DFT results

amorphous InGaZnO4 of low density (5.53 g/cm³), O atom (bonded to 2 In, 1 Ga and 1 Zn; 3.01 Å from the defect) at interstitial H (charge +1; as a hydroxyl; nearest metals Zn at 2.4 Å, Ga at 2.6 Å, Ga at 2.6 Å, In at 3.1 Å and Zn at 3.2 Å) by LAK on r²SCAN geometries (remark: such values missed their lab check; a learned potential made the glass) → ¹⁷O QCC (C_Q) 2.82 MHz